Compound; Space group; System; Theory; Remark; Result
InP (F-43m) with O on 3.12% of the P sites (6.1×10²⁰ cm⁻³); -; periodic array of neutral dopants, at the undoped r2SCAN+rVV10 lattice, no spin-orbit coupling; r2SCAN; "not checked against measurements; its carriers are neither clearly free nor bound"; "doping-induced valence band edge shift (aligned at the host cores) -0.061 eV; Bloch spectral weight of the VB edge 94 %; O share of the VB edge 1.0 %"
α-quartz SiO2; -; P–H complex (P_Si–H_i), charge +1, spin 1/2, about C1 symmetry, nucleus: O with 1 P at 1.51 Å and 1 Si at 1.65 Å, 1.51 Å from the atom with the most spin; r²SCAN on HSE06 geometries; "this charge is never the stable one; in a test radical the isotropic part was over 25% off the all-electron value"; "¹⁷O isotropic hyperfine coupling constant -63.1 MHz; anisotropic part b of the ¹⁷O hyperfine interaction (A∥ = a_iso + 2b) -19.0 MHz"
N2 Ta1 Ti1; I4_1/amd, no. 141; vacancy-mediated migration of Co, ordered compound, not a random alloy, X_N–V_N pair (X = migrating atom); optB86b-vdW on r²SCAN geometries; not checked against measurements; binding energy of the solute–vacancy pair (positive values mean binding) 0.42 eV
Si1 Y1; Cmcm, no. 63; Si on the Y site (Si_Y), energetically most favorable configuration among those sampled; PBEsol + dilute-defect thermodynamics with r²SCAN vibrations; not checked against measurements; "log10 of the equilibrium defect concentration per lattice site at 400 °C in the stoichiometric crystal -17.6; log10 of the equilibrium defect concentration per lattice site at 400 °C with 0.2 at.% excess Si -3.1; log10 of the equilibrium defect concentration per lattice site at 400 °C with 0.2 at.% excess Y -45.5"